DFT results

Nitrogen incorporated on the sulfur sublattice (NS) (3-fold site) in rhombohedral MgS₈Ti₄ in R3̄m (1/32 substitution) was studied in DFT (PBEsol), where its substitution energy E_sub equals 0.74 eV. Cadmium incorporated on the indium sublattice (CdIn) in cubic InLiPdZr in F4̄3m (1/8 substitution) was studied in r2SCAN meta-GGA, where its substitution energy E_sub equals 1.17 eV. Within DFT (PBEsol), carbon incorporated on the nitrogen sublattice (CN) (next to 5 In and 1 Sc) in orthorhombic InN₂Sc in Pmma (1/16 substitution) is found to have a substitution energy E_sub of 3.22 eV. Cd substituting for Ca in Ca2MgPd4Sb3 in P-4m2 (1 in 8) was studied in SG4 (remark: doubtful: it includes the strain energy of another functional's geometry), where its substitution energy E_sub equals 2.47 eV. Silicon incorporated on the tellurium sublattice (SiTe) (site 2 of 4) in trigonal Bi₄GeTe₇ in P3̄m1 (1/21 substitution) was studied in rMS-RPBEl (remark: doubtful: it includes the strain energy of another functional's geometry), where its substitution energy E_sub equals 2.52 eV. Cobalt incorporated on the iron sublattice (CoFe) in L12 Fe₃Ge (1/24 substitution) was studied in PET-OMat-S (machine-learned potential), where its substitution energy E_sub equals 0.09 eV. F substituting for O in BNbO4 in F-43m (1 in 16) was studied in SevenNet-0 (machine-learned potential), where its substitution energy E_sub equals 0.01 eV. Within r2SCAN meta-GGA, niobium incorporated on the palladium sublattice (NbPd) in delta-Al₃Pd₂ (1/18 substitution) is found to have a substitution energy E_sub of 3.72 eV. Within r2SCAN meta-GGA, cadmium incorporated on the aluminum sublattice (CdAl) in monoclinic AlBrS in C2/m (1/12 substitution) (remark: doubtful: it includes the strain energy of another functional's geometry) is found to have a substitution energy E_sub of 2.89 eV. Within r2SCAN+rVV10, substitutional iridium (IrPt) in face-centered cubic Pt (1/27 substitution) is found to have a substitution energy E_sub of 0.34 eV. Within optB88-vdW, Cd substituting for Sb in famatinite Cu3SbS4 in I-42m (1 in 4) (remark: doubtful: it includes the strain energy of another functional's geometry) is found to have a substitution energy E_sub of -0.36 eV. Indium incorporated on the silicon sublattice (InSi) in orthorhombic Ni₃RuSi₈ in Fmmm (1/16 substitution) was studied in MACE-MPA-0 (machine-learned potential), where its substitution energy E_sub equals 0.96 eV. Within rev-vdW-DF2, gold incorporated on the silicon sublattice (AuSi) in cubic Ni₃Si in Pm3̄m (1/8 substitution) (remark: doubtful: it includes the strain energy of another functional's geometry) is found to have a substitution energy E_sub of 2.75 eV. Within HSE06 hybrid DFT, thallium incorporated on the aluminum sublattice (TlAl) (site 2 of 2) in tetragonal Al₃InSc₁₂ in P4/mmm (1/6 substitution) is found to have a substitution energy E_sub of 0.13 eV. Within HSE06 hybrid DFT, magnesium incorporated on the scandium sublattice (MgSc) in AlB2-type B₂Sc (1/8 substitution) (remark: doubtful: it includes the strain energy of another functional's geometry) is found to have a substitution energy E_sub of 2.44 eV. Within HSE06 hybrid DFT, manganese incorporated on the molybdenum sublattice (MnMo) in β-B₂Mo (1/8 substitution) (remark: doubtful: a missing or small moment may come from starting with too little spin, or none) is found to have a substitution energy E_sub of 2.84 eV. Within r2SCAN meta-GGA, lead incorporated on the zinc sublattice (PbZn) in tetragonal Cu₂S₄SnZn in I4̄ (1/4 substitution) is found to have a substitution energy E_sub of 1.89 eV. Within vdW-DF3-opt2, gold incorporated on the ruthenium sublattice (AuRu) (next to 8 Al, 2 Co, 1 Ni and 3 Ru) in orthorhombic Al₆CoNi₂Ru₃ in Amm2 (1/6 substitution) (remark: doubtful: it includes the strain energy of another functional's geometry) is found to have a substitution energy E_sub of 0.69 eV. Within DFT-LDA, silicon incorporated on the gallium sublattice (SiGa) (site 2 of 3) in orthorhombic Ba₂Ga₄Pd₃Pt in C222 (1/12 substitution) (remark: doubtful: it includes the strain energy of another functional's geometry) is found to have a substitution energy E_sub of 0.01 eV. Arsenic incorporated on the tellurium sublattice (AsTe) in 1T-HfTe₂ (1/18 substitution) was studied in SOGGA (remark: doubtful: it includes the strain energy of another functional's geometry), where its substitution energy E_sub equals 0.62 eV. Phosphorus incorporated on the selenium sublattice (PSe) (site 1 of 4) in rhombohedral HgSSe₄Zn₄ in R3m (1/12 substitution) was studied in DFT (PBEsol), where its substitution energy E_sub equals 1.61 eV. Tungsten incorporated on the platinum sublattice (WPt) (site 3 of 3) in tetragonal AlPt₃ in P4/mbm (1/24 substitution) was studied in r2SCAN meta-GGA, where its substitution energy E_sub equals 1.39 eV. Within DFT (PBEsol), gallium incorporated on the tin sublattice (GaSn) in monoclinic Ca₃Pd₄Sn₂ in C2/m (1/8 substitution) is found to have a substitution energy E_sub of 0.16 eV. Within r2SCAN meta-GGA, lead incorporated on the gallium sublattice (PbGa) in rhombohedral As₈Ga₃In₅ in R3 (1/6 substitution) is found to have a substitution energy E_sub of 0.76 eV.